Simulation summary

r2SCAN gives the (11-20) facet of rhombohedral BaSrRhGe [R3m] (8.6 Å thin film) a calculated bandgap of 0.00 eV. r2SCAN predicts that a (010) film of Rb2AgNbS4 (about 14 Å thick, with O for the outermost S) has a calculated bandgap of 2.34 eV. HSE06 predicts that the (110) facet of tetragonal Ba3Mg4La [P4/mmm] (11.7 Å thin film) has a calculated bandgap of 0.00 eV. PBEsol gives the (110) facet of tetragonal Mg2Rh [I4/mmm] (6.7 Å thin film) a calculated bandgap of 0.00 eV.